Calculated properties

crystal; symmetry; case; functional; remark; result
the gas-phase dissociative electron attachment e⁻ + SiMe2(iPr) → SiMe2 + iPr⁻; -; -; ωB97M-V//ωB97X-D3(BJ); not checked against measurements; thermodynamic threshold (T = 0 K) 2.52 eV
amorphous Ga-Zn oxide (Ga:Zn = 5:1); -; "Ga atom (with a share of the trapped electrons; neighbours O at 1.92, 2.07 and 2.16 Å; H at 1.70 Å; nearest metal Ga at 2.54 Å; 1.17 Å from the defect) at an O vacancy holding one H (charge -1; as H on metal; the missing O was bonded to 2 Ga and 1 Zn; nearest metals Ga at 1.2 Å, Ga at 1.8 Å, Zn at 2.5 Å, Ga at 3.3 Å and Ga at 3.3 Å)"; r²SCAN; "such values missed their lab check; a learned potential made the glass; metals trap two of the electrons, and in HSE06 such forms are almost never as stable as charge +1; the sign means little, as η is near 1"; "⁷¹Ga quadrupole coupling constant (C_Q) 22.2 MHz; electric field gradient asymmetry parameter 0.85"
MgZn2-type BaMg₂; -; r2SCAN structure; r2SCAN with spin–orbit coupling; -; "ρ₀λ product along a (constant mean free path approximation) 18.2 ×10⁻¹⁶ Ω m²; ρλ along the c axis at constant λ 57.8 ×10⁻¹⁶ Ω m²; resistivity scaling figure of merit ρλ (constant-λ approximation, from orientation-averaged σ) 23.6 ×10⁻¹⁶ Ω m²"
a 4-atom Ti cluster on monolayer h-BN; -; lowest flat-lying form; r2SCAN+rVV10; -; "shortest Ti-Ti internuclear distance in the cluster 2.39 Å; shortest bond length to surface N 2.17 Å; Bader net charge on the supported cluster (positive = electron-deficient) 1.75 e; net spin magnetization of the cluster by Hirshfeld partitioning 1.8 μB; cluster–support adhesion energy, E_adh (gas-phase cluster fixed in the adsorbed geometry as reference, positive for binding) 3.47 eV"
nickel monophosphide; Pbca, #61; r2SCAN structure, axes a < c < b; r²SCAN; -; "ρ₀λ product along a (constant mean free path approximation) 28.8 ×10⁻¹⁶ Ω m²; ρλ along the b axis at constant λ 23.2 ×10⁻¹⁶ Ω m²; ρλ along the c axis at constant λ 28.1 ×10⁻¹⁶ Ω m²; resistivity scaling figure of merit ρλ (constant-λ approximation, from orientation-averaged σ) 26.4 ×10⁻¹⁶ Ω m²"
AlN(0001) with 0.75 ML NH₂ and 0.25 ML NH₃ together capping every top Al atom; -; "Cl atom (in Cl5Si2; bonded to Si; one of 5 alike) of reacted Si2Cl6 (split into Cl5H2NSi2 (with NH2 from the slab, with no bond to the surface) and Cl (on Al)), coverage 1.00 per nm²"; r2SCAN+rVV10; "the slab has an unscreened polarization field; other products may be lower"; "d(Cl–Si) 2.04 Å; height h above the top non-H atom of the adsorbate-free slab 6.0 Å"
rutile TiO2 with 1 Al for Ti and 1 F for O in 8 formula units; -; lowest arrangement found, (110) film at +2% biaxial strain, space group P1, the ideal rutile cell's axes a ≤ b, single domain at 0 K and fixed strain; r2SCAN+rVV10 with PBEsol's Born charges and ε∞; "this method missed its lab check; the cell is polar, so this may be a frozen ferroelectric's response; undoped rutile TiO2 comes out much too soft"; "avg. static dielectric constant κ 137; static relative permittivity along the film normal 72.6; εs along a 131; static permittivity in the b direction 131; c-axis static κ 148"
Mg-doped Σ3 (112)[1-10] symmetric tilt grain boundary in bcc Mo; -; substituting on the most open Mo site, one solute atom per 0.73 nm²; r²SCAN; this method missed its lab check; segregation energy from substitutional solution in bulk molybdenum (negative when the solute is bound) 0.01 eV